Calculated properties

Crystal; Symmetry; Case; Theory; Remark; E_surf [J/m²]
LuPb2; I4/mmm; (100) surface, 7.7 Å film; LDA (VWN); doubtful: it includes the strain energy of another functional's geometry; 0.99